DFT results

Within GGA-PBEsol, rhombohedral Pb3SnSTe3 (#160) (+2% [0001] uniaxial strain, lateral dimensions fixed) (remark: without LO-TO splitting) is found to have a highest Γ-point phonon frequency of 178 cm-1.

tetragonal SrNiRuGe2 (#119) (-1.5% (001) biaxial strain) was studied in GGA-PBEsol (remark: without LO-TO splitting), where its highest Γ-point phonon frequency equals 295 cm-1.

tetragonal Y3Co2Ga (#123) was studied in r²SCAN (remark: without LO-TO splitting), where its highest Γ-point phonon frequency equals 188 cm-1.

orthorhombic PbZn2Te3 (#44) (lattice fixed to that of HgZn2Te3) was studied in PET-OMAD-S+D3(BJ) (machine-learned potential) (remark: without LO-TO splitting), where its highest Γ-point phonon frequency equals 236 cm-1.